Calculated properties

Compound; System; Method; Remark; Energy cost of releasing the etch product from the surface into the gas phase [eV]
surface-fluorinated α-Al2O3(0001), 15.3 F nm⁻²; reaction Al(OCH3)* + 2 F* → Al vacancy + AlF2(OCH3)(g) at a top Al atom (originally bonded to 3 O and 3 F), 1.37 nm² supercell; ωB97M-V//r2SCAN+rVV10; not checked against measurements; 5.05
(010) surface of YF3; reaction Y(NH3)2* + 3 F* → Y vacancy + YF3(NH3)2(g) at a top Y atom (originally bonded to 8 F), 1.66 nm² supercell; rev-vdW-DF2//r2SCAN+rVV10; "not checked against measurements; a state may be metastable"; 3.78
NiCl2(10-14); reaction Ni(Me2amd)* + Cl* → Ni vacancy + NiCl(Me2amd)(g) (Me2amd = N,N'-dimethylacetamidinate) at a top Ni atom (originally bonded to 5 Cl), 1.44 nm² cell; HSE06-D3(BJ)//r2SCAN+rVV10; not checked against measurements; 3.26
(0001) surface of LaF3; reaction LaI3* → La vacancy + LaI3(g) at a top La atom (originally bonded to 9 F), 1.33 nm² supercell; HSE06-D3(BJ)//r2SCAN+rVV10; not checked against measurements; 7.01
clean monoclinic HfO2(-111) surface; reaction Hf(SCH3)4* + 4 H* (on O) → Hf vacancy holding 4 H + Hf(SCH3)4(g) at a top Hf atom (originally bonded to 6 O), 1.31 nm² supercell; rev-vdW-DF2//r2SCAN+rVV10; "not checked against measurements; a state may be metastable; the last uptake includes an O atom's return to its site"; 4.40
Mo(110) with an adatom; reaction Mo(hfac)2* → Mo(hfac)2(g) at the added Mo atom (originally bonded to 4 Mo), 1.75 nm² cell; rev-vdW-DF2//r2SCAN+rVV10; "not checked against measurements; a state may be metastable; another spin state is close in energy"; 8.13
(001) surface of CuCl2; reaction Cu(PMe3)2* + 2 Cl* → Cu vacancy + CuCl2(PMe3)2(g) at a top Cu atom (originally bonded to 4 Cl), 1.67 nm² supercell; rev-vdW-DF2//r2SCAN+rVV10; "not checked against measurements; a lower magnetic state may exist; a state may be metastable; a structure isn't fully relaxed; another spin state is close in energy; includes a change of distant moments; its electronic state is in doubt"; 2.67
amorphous-state AlOF; reaction Al(acac)3* → Al vacancy + Al(acac)3(g) at a top Al atom (originally bonded to 4 F and 2 O), 1.39 nm² cell of a rebuilt version of the surface; RPBE//r2SCAN+rVV10; "not checked against measurements; a state may be metastable; crowded by its periodic images; one site of one small amorphous model"; -0.44
(001) surface of SnF4; reaction Sn(PMe3)2* + 4 F* → Sn vacancy + SnF4(PMe3)2(g) at a top Sn atom (originally bonded to 6 F), 1.65 nm² supercell; rev-vdW-DF2//r2SCAN+rVV10; "not checked against measurements; a state may be metastable"; 3.27
adsorbate-free Cu2O(111); reaction Cu(hfac)* + H* (on O) → Cu vacancy holding 1 H + Cu(hfac)(g) at a top Cu atom (originally bonded to 1 O), 1.24 nm² supercell; r2SCAN+rVV10; "not checked against measurements; its electronic state is in doubt"; 3.24
β-ZrF4(-111) surface; reaction Zr(CH3)4* → Zr vacancy + Zr(CH3)4(g) at a top Zr atom (originally bonded to 6 F), 1.80 nm² supercell; HSE06-D3(BJ)//r2SCAN+rVV10; not checked against measurements; 0.71
fluorinated bixbyite In2O3(111) with 3.4 F/nm²; reaction In(Me2amd)2* + F* → In vacancy + InF(Me2amd)2(g) (Me2amd = N,N'-dimethylacetamidinate) at a top In atom (originally bonded to 3 O and 3 F), 1.78 nm² supercell; HSE06-D3(BJ)//r2SCAN+rVV10; "not checked against measurements; a state may be metastable"; 4.99
Ru(0001) with an adatom; reaction Ru(acac)2* → Ru(acac)2(g) at the added Ru atom (originally bonded to 3 Ru), 1.57 nm² cell; RPBE//r2SCAN+rVV10; not checked against measurements; 0.25
(01-12) surface of InF3; reaction In(hfac)2* + F* → In vacancy + InF(hfac)2(g) at a top In atom (originally bonded to 6 F), 1.17 nm² supercell; HSE06-D3(BJ)//r2SCAN+rVV10; "not checked against measurements; a state may be metastable; crowded by its periodic images"; 3.30
CuI(110); reaction Cu(CO)2* + I* → Cu vacancy + CuI(CO)2(g) at a top Cu atom (originally bonded to 3 I), 1.52 nm² cell; rev-vdW-DF2//r2SCAN+rVV10; "not checked against measurements; a state may be metastable; includes a rearrangement of the surface; the vacancy's form may be peculiar to r2SCAN+rVV10"; 1.93
(10-14) surface of MnCl2; reaction Mn(CH3)2* → Mn vacancy + Mn(CH3)2(g) at a top Mn atom (originally bonded to 5 Cl), 1.58 nm² supercell; r2SCAN+rVV10; "not checked against measurements; a state may be metastable"; 1.88